When the (100) surface of Al2S3 (C2/m) (14.9 Å film) is calculated with DFT (r2SCAN), the surface energy is 0.2 J/m2.

We ran DFT (LDA) on a neutral As vacancy in Rb2NaAsF6 (Fm-3m) (40-atom cell, from the pure elements) (remark: doubtful: it includes the strain energy of another functional's geometry) and found that its formation energy is 5.9 eV.

We ran DFT-PBEsol on a neutral chlorine vacancy in CuH₃NCl (I2₁3) (48-atom cell) and found that its net spin moment of the cell is 1 μB and its largest spin moment on one atom is 0.117 μB.

When the (110) surface of Y4ZnAl3 (P4/mmm) (7.5 Å film) is calculated with DFT (LDA) (remark: doubtful: it includes the strain energy of another functional's geometry), the surface energy is 1.4 J/m2.

We ran DFT (r2SCAN) on a neutral magnesium antisite on the gold site (site 1 of 2) in MgNiAu₆ (P4/mmm) (32-atom cell, from the pure elements) and found that its formation energy is -1.1 eV.

When Nb substituting for Ti in SrTiSn3 (P63/mmc) (1 in 6) is calculated with MS-B86bl (remark: doubtful: it includes the strain energy of another functional's geometry), the substitution energy is 0.4 eV.

We ran DFT-PBEsol on MgNbOsGa (F4̄3m) and found that its formation energy is -0.2 eV/atom.

When the (10-10) surface of KFeMo2O8 (P-3m1) (4.9 Å film) is calculated with r2SCAN+rVV10, the magnetic moment is 0.4 μB/atom.

When HfSnS₄ (P2₁/m) is calculated with DFT-PBEsol, the hole mass (harmonic mean over directions) is 0.905 m_e.

When a neutral vanadium vacancy in V₂MoB₆ (P6/mmm) (54-atom cell) is calculated with DFT (r2SCAN), the density of states within about 0.4 eV of the Fermi level is 0.381 states/eV per atom.

When Y2Lu2S3O4 (Amm2) is calculated with MACE-MPA-0 (machine-learned potential), the bulk modulus is 92 GPa.

We ran DFT-PBEsol on hafnium incorporated on the titanium sublattice (site 1 of 3) in Ti₄Ni₃ (R3̄) (1 in 16) and found that its substitution energy is 0.6 eV.

When a (100)-oriented surface of Hg₃Zn₂Te₅ (Imm2) (4.5 Å film) is calculated with HSE12, the ionization potential is 5.8 eV.

When a (010)-oriented surface of Ta₃TiC₃Si (Cm) (6.1 Å film) is calculated with DFT (r2SCAN), the work function is 4.0 eV.

We ran DFT (LDA) on a (100)-oriented surface of MgCd₂O₃ (Cmc2₁) (5.3 Å film) and found that its ionization potential is 5.9 eV.

We ran optPBE-vdW on a (112̄0)-oriented surface of GaPbIO₆ (P312) (5.2 Å film) (remark: doubtful: it includes the strain energy of another functional's geometry) and found that its surface energy is 0.9 J/m2.

We ran r2SCAN+D3(BJ)-ATM on a (010)-oriented surface of ScIn₄N₅ (Cm) (7.0 Å film) and found that its ionization potential is 4.9 eV.

When Hf₃ZrMn₂GaSb₂ (Amm2) is calculated with DFT (r2SCAN) (remark: not the ground state), the magnetic moment is 0.7 μB/atom.

When an ultrathin sheet of MoSeTe (Pnnm) (1 layer) is calculated with rVV10, the formation energy is -0.3 eV/atom.

We ran DFT (r2SCAN) on TaMo11Ir4 (P1) (middle pair) and found that its density of states within about 0.4 eV of the Fermi level is 0.966 states/eV per atom and its interaction energy of the pair (negative for attraction) is -0.001 eV.

When a film, in (101̄0) orientation, of RhPdAs (about 11 Å thick (on the ordered crystal's own axes), with Cu for the outermost Pd) is calculated with DFT (r2SCAN), the work function is 4.7 eV.

When a neutral tellurium vacancy in VTe₄ (Cccm) (30-atom cell) is calculated with DFT-PBEsol (remark: doubtful), the net spin moment of the cell is 0.246 μB and the largest spin moment on one atom is 0.514 μB.

We ran DFT-PBEsol on vanadium incorporated on the molybdenum sublattice in TaNbMoCr (F4̄3m) (1 in 8) and found that its substitution energy is 0.3 eV.

When a neutral oxygen vacancy in PbO (lead(II) oxide) (I4/m) (24-atom cell, Pb-rich) is calculated with hybrid DFT (HSE06) (remark: doubtful: it includes the strain energy of another functional's geometry), the formation energy is 1.1 eV.

When W2Mo3S9Se (Cm) is calculated with rVV10, the volume is 19 Å³/atom.

We ran DFT (r2SCAN) on a (110)-oriented surface of Sn₃Te (P4/mmm) (9.2 Å film) and found that its work function is 4.0 eV.

We ran r2SCAN+D3(BJ) on a neutral native tellurium interstitial in Sr₄Te₃ (R3̄m) (28-atom cell, Sr-rich) (remark: doubtful) and found that its formation energy is -0.2 eV.

When neutral hydrogen at an interstitial site in Ca₂Pt₃AlGe₄ (P4̄m2) (30-atom cell) is calculated with DFT (r2SCAN), the largest shift of a host atom is 0.360 Å.

We ran DFT (r2SCAN) on a (010)-oriented surface of TlMnCl₃ (thallium manganese chloride) (Pnma) (3.8 Å film) and found that its largest spin moment on one atom is 4.407 μB.

When a neutral palladium antisite on the silver site (8-fold site) in PdAgO₃ (Cmmm) (30-atom cell) is calculated with MGGAC (remark: doubtful: the average over energy may be far from the value at the Fermi level itself, and can even change the other way), the density of states within about 0.4 eV of the Fermi level is 0.398 states/eV per atom.

We ran hybrid DFT (HSE06) on In substituting for Si (site 4 of 7) in GeSi7C7Sn (P3m1) (1 in 21) and found that its substitution energy is 0.1 eV.

When a neutral aluminum antisite on the silicon site in NaAlSi (P4/nmm) (24-atom cell) is calculated with DFT (LDA) (remark: doubtful), the density of states within about 0.4 eV of the Fermi level is 0.188 states/eV per atom.